Computed values

C2H18N8O8P2 (space group P-1)
functional: r²SCAN+rVV10
carbon electric field gradient (V_zz): 2.71 ×10²¹ V/m²
C quadrupolar asymmetry parameter η_Q: 0.11
phosphorus electric field gradient (V_zz): 2.26 ×10²¹ V/m²
P quadrupolar asymmetry parameter η_Q: 0.98

KPbYCl6 (potassium lead yttrium chloride) (space group P-31c)
functional: r²SCAN+rVV10
yttrium electric field gradient (V_zz): 0.78 ×10²¹ V/m²
Y quadrupolar asymmetry parameter η_Q: 0.00
chlorine electric field gradient (V_zz): -4.69 ×10²¹ V/m²
Cl quadrupolar asymmetry parameter η_Q: 0.48
magnitude of the Cl quadrupole coupling constant: 9.26 MHz
highest-frequency Cl NQR line: 4.81 MHz

intermetallic Sc6Ir7Al16 (space group Fm-3m)
functional: r2SCAN
scandium electric field gradient (V_zz): 5.18 ×10²¹ V/m²
Sc quadrupolar asymmetry parameter η_Q: 0.00
magnitude of the Sc quadrupole coupling constant: 27.5 MHz
highest-frequency Sc NQR line: 5.90 MHz

CoIn3 (space group Pnma)
functional: r2SCAN
cobalt electric field gradient (V_zz): -2.42 ×10²¹ V/m²
Co quadrupolar asymmetry parameter η_Q: 0.67
magnitude of the Co quadrupole coupling constant: 24.5 MHz
highest-frequency Co NQR line: 5.01 MHz

Ba2CaCr2O6 (barium calcium chromium oxide) (space group I4/mmm)
functional: r²SCAN+U
barium electric field gradient (V_zz): 0.93 ×10²¹ V/m²
Ba quadrupolar asymmetry parameter η_Q: 0.00
magnitude of the Ba quadrupole coupling constant: 5.34 MHz
highest-frequency Ba NQR line: 2.67 MHz
calcium electric field gradient (V_zz): -1.06 ×10²¹ V/m²
Ca quadrupolar asymmetry parameter η_Q: 0.00

intermetallic MgHfAuIn (space group P4mm)
functional: r2SCAN
magnesium electric field gradient (V_zz): 0.27 ×10²¹ V/m²
Mg quadrupolar asymmetry parameter η_Q: 0.00
magnitude of the Mg quadrupole coupling constant: 1.28 MHz
highest-frequency Mg NQR line: 0.385 MHz
hafnium electric field gradient (V_zz): 12.1 ×10²¹ V/m²
Hf quadrupolar asymmetry parameter η_Q: 0.00

Ba3Ga2Sn7 (space group P2/m)
functional: r2SCAN
gallium electric field gradient (V_zz): -0.72 ×10²¹ V/m²
Ga quadrupolar asymmetry parameter η_Q: 0.92
magnitude of the Ga quadrupole coupling constant: 3.00 MHz
highest-frequency Ga NQR line: 1.70 MHz

NaSrMg2F7 (space group Imma)
functional: r2SCAN
sodium electric field gradient (V_zz): -1.91 ×10²¹ V/m²
Na quadrupolar asymmetry parameter η_Q: 0.19
magnitude of the Na quadrupole coupling constant: 4.80 MHz
highest-frequency Na NQR line: 2.41 MHz
strontium electric field gradient (V_zz): -5.69 ×10²¹ V/m²
Sr quadrupolar asymmetry parameter η_Q: 0.46

Y2PdGe (yttrium palladium germanide) (space group Amm2)
functional: r2SCAN
palladium electric field gradient (V_zz): 12.7 ×10²¹ V/m²
Pd quadrupolar asymmetry parameter η_Q: 0.17
magnitude of the Pd quadrupole coupling constant: 203 MHz
highest-frequency Pd NQR line: 60.6 MHz
germanium electric field gradient (V_zz): 1.50 ×10²¹ V/m²
Ge quadrupolar asymmetry parameter η_Q: 0.95

MgCd2NpO6 (space group P21/c)
functional: r²SCAN+U
magnesium electric field gradient (V_zz): 0.37 ×10²¹ V/m²
Mg quadrupolar asymmetry parameter η_Q: 0.59
magnitude of the Mg quadrupole coupling constant: 1.76 MHz
highest-frequency Mg NQR line: 0.498 MHz
cadmium electric field gradient (V_zz): -6.85 ×10²¹ V/m²
Cd quadrupolar asymmetry parameter η_Q: 0.29

intermetallic Ca2MgRh2Sn3 (space group Cm)
functional: r2SCAN
magnesium electric field gradient (V_zz): 1.49 ×10²¹ V/m²
Mg quadrupolar asymmetry parameter η_Q: 0.28
magnitude of the Mg quadrupole coupling constant: 7.16 MHz
highest-frequency Mg NQR line: 2.12 MHz

Rb2PdWS4 (space group Fddd)
functional: r²SCAN+rVV10
sulfur electric field gradient (V_zz): -4.23 ×10²¹ V/m²
S quadrupolar asymmetry parameter η_Q: 0.71
magnitude of the S quadrupole coupling constant: 7.09 MHz
highest-frequency S NQR line: 3.84 MHz

C5H5NO5S (space group P2_12_12_1)
functional: r²SCAN+rVV10
nitrogen electric field gradient (V_zz): 8.45 ×10²¹ V/m²
N quadrupolar asymmetry parameter η_Q: 0.96
magnitude of the N quadrupole coupling constant: 4.17 MHz
highest-frequency N NQR line: 4.13 MHz
sulfur electric field gradient (V_zz): 6.47 ×10²¹ V/m²
S quadrupolar asymmetry parameter η_Q: 0.73

ordered Rb1.5Li0.5PaTe3 (space group C2/m)
functional: r²SCAN+rVV10
lithium electric field gradient (V_zz): 0.012 ×10²¹ V/m²
Li quadrupolar asymmetry parameter η_Q: 0.40
magnitude of the Li quadrupole coupling constant: 0.012 MHz
highest-frequency Li NQR line: 0.006 MHz

intermetallic V5Mo2 (space group C2/m)
functional: r2SCAN
molybdenum electric field gradient (V_zz): -3.48 ×10²¹ V/m²
Mo quadrupolar asymmetry parameter η_Q: 0.30
magnitude of the Mo quadrupole coupling constant: 1.85 MHz
highest-frequency Mo NQR line: 0.546 MHz

intermetallic Ta2WBe2 (space group P4/mbm)
functional: r2SCAN
beryllium electric field gradient (V_zz): 0.18 ×10²¹ V/m²
Be quadrupolar asymmetry parameter η_Q: 0.29
magnitude of the Be quadrupole coupling constant: 0.232 MHz
highest-frequency Be NQR line: 0.117 MHz

Li2ZnSnO4 (lithium zinc tin oxide) (space group Pc)
functional: r2SCAN
zinc electric field gradient (V_zz): -1.61 ×10²¹ V/m²
Zn quadrupolar asymmetry parameter η_Q: 0.60
magnitude of the Zn quadrupole coupling constant: 4.75 MHz
highest-frequency Zn NQR line: 1.34 MHz
tin electric field gradient (V_zz): -2.90 ×10²¹ V/m²
Sn quadrupolar asymmetry parameter η_Q: 0.73

RbEuO2 (rubidium europium oxide) (space group R-3m)
functional: r2SCAN
rubidium electric field gradient (V_zz): -10.9 ×10²¹ V/m²
Rb quadrupolar asymmetry parameter η_Q: 0.00
magnitude of the Rb quadrupole coupling constant: 35.3 MHz
highest-frequency Rb NQR line: 17.6 MHz
oxygen electric field gradient (V_zz): 1.43 ×10²¹ V/m²
O quadrupolar asymmetry parameter η_Q: 0.00

K3Mo2Cl9 (space group P63/m)
functional: r²SCAN+U+rVV10
molybdenum electric field gradient (V_zz): -0.025 ×10²¹ V/m²
Mo quadrupolar asymmetry parameter η_Q: 0.00
magnitude of the Mo quadrupole coupling constant: 0.013 MHz
highest-frequency Mo NQR line: 0.004 MHz

Mg2Ru5GeSi2 (space group P4/mbm)
functional: r2SCAN
magnesium electric field gradient (V_zz): 0.98 ×10²¹ V/m²
Mg quadrupolar asymmetry parameter η_Q: 0.87
magnitude of the Mg quadrupole coupling constant: 4.72 MHz
highest-frequency Mg NQR line: 1.28 MHz
germanium electric field gradient (V_zz): 6.97 ×10²¹ V/m²
Ge quadrupolar asymmetry parameter η_Q: 0.00

KLi2AgI4 (space group I-42m)
functional: r²SCAN+rVV10
potassium electric field gradient (V_zz): 0.38 ×10²¹ V/m²
K quadrupolar asymmetry parameter η_Q: 0.00
magnitude of the K quadrupole coupling constant: 0.559 MHz
highest-frequency K NQR line: 0.280 MHz
lithium electric field gradient (V_zz): 0.147 ×10²¹ V/m²
Li quadrupolar asymmetry parameter η_Q: 0.00

intermetallic MgRh4Zn8 (space group I4/mmm)
functional: r2SCAN
magnesium electric field gradient (V_zz): 1.38 ×10²¹ V/m²
Mg quadrupolar asymmetry parameter η_Q: 0.00
magnitude of the Mg quadrupole coupling constant: 6.62 MHz
highest-frequency Mg NQR line: 1.99 MHz
rhodium electric field gradient (V_zz): -12.1 ×10²¹ V/m²
Rh quadrupolar asymmetry parameter η_Q: 0.16

CsMn4Cl9 (space group I41/a)
functional: r²SCAN+U+rVV10
cesium electric field gradient (V_zz): 0.41 ×10²¹ V/m²
Cs quadrupolar asymmetry parameter η_Q: 0.02
magnitude of the Cs quadrupole coupling constant: 0.034 MHz
highest-frequency Cs NQR line: 0.007 MHz
manganese electric field gradient (V_zz): -1.26 ×10²¹ V/m²
Mn quadrupolar asymmetry parameter η_Q: 0.77

FeCoB (iron cobalt boride) (space group Pnma)
functional: r2SCAN
iron electric field gradient (V_zz): 1.70 ×10²¹ V/m²
Fe quadrupolar asymmetry parameter η_Q: 0.54
cobalt electric field gradient (V_zz): 2.22 ×10²¹ V/m²
Co quadrupolar asymmetry parameter η_Q: 0.26
magnitude of the Co quadrupole coupling constant: 22.5 MHz
highest-frequency Co NQR line: 4.80 MHz

FeNiP (iron nickel phosphide) (space group P4/nmm)
functional: r2SCAN
phosphorus electric field gradient (V_zz): -2.91 ×10²¹ V/m²
P quadrupolar asymmetry parameter η_Q: 0.00

Y2ScAs2 (yttrium scandium arsenide) (space group P4/mbm)
functional: r2SCAN
yttrium electric field gradient (V_zz): -1.69 ×10²¹ V/m²
Y quadrupolar asymmetry parameter η_Q: 0.56
scandium electric field gradient (V_zz): -1.94 ×10²¹ V/m²
Sc quadrupolar asymmetry parameter η_Q: 0.00
magnitude of the Sc quadrupole coupling constant: 10.3 MHz
highest-frequency Sc NQR line: 2.21 MHz

YIr2Ge2 (yttrium iridium germanide) (space group P4/nmm)
functional: r2SCAN
yttrium electric field gradient (V_zz): 2.85 ×10²¹ V/m²
Y quadrupolar asymmetry parameter η_Q: 0.00

intermetallic Y3Mg3PdPt2 (space group P-62m)
functional: r2SCAN
palladium electric field gradient (V_zz): 3.27 ×10²¹ V/m²
Pd quadrupolar asymmetry parameter η_Q: 0.00
magnitude of the Pd quadrupole coupling constant: 52.3 MHz
highest-frequency Pd NQR line: 15.7 MHz

intermetallic Ti5MoPd4 (space group P4/mmm)
functional: r2SCAN
molybdenum electric field gradient (V_zz): 7.76 ×10²¹ V/m²
Mo quadrupolar asymmetry parameter η_Q: 0.07
magnitude of the Mo quadrupole coupling constant: 4.13 MHz
highest-frequency Mo NQR line: 1.24 MHz

intermetallic Sr2RhPdBi2 (space group Ibam)
functional: r²SCAN+rVV10
palladium electric field gradient (V_zz): 3.07 ×10²¹ V/m²
Pd quadrupolar asymmetry parameter η_Q: 0.43
magnitude of the Pd quadrupole coupling constant: 49.0 MHz
highest-frequency Pd NQR line: 14.2 MHz
bismuth electric field gradient (V_zz): 3.52 ×10²¹ V/m²
Bi quadrupolar asymmetry parameter η_Q: 0.70

BaDy2CuO5 (space group Pnma)
functional: r²SCAN+U
barium electric field gradient (V_zz): 11.5 ×10²¹ V/m²
Ba quadrupolar asymmetry parameter η_Q: 0.01
magnitude of the Ba quadrupole coupling constant: 65.9 MHz
highest-frequency Ba NQR line: 33.0 MHz
copper electric field gradient (V_zz): -13.6 ×10²¹ V/m²
Cu quadrupolar asymmetry parameter η_Q: 0.02

intermetallic BaAg2Sn2 (space group I4/mmm)
functional: r2SCAN
barium electric field gradient (V_zz): 2.09 ×10²¹ V/m²
Ba quadrupolar asymmetry parameter η_Q: 0.00
magnitude of the Ba quadrupole coupling constant: 11.9 MHz
highest-frequency Ba NQR line: 5.97 MHz
silver electric field gradient (V_zz): -0.95 ×10²¹ V/m²
Ag quadrupolar asymmetry parameter η_Q: 0.00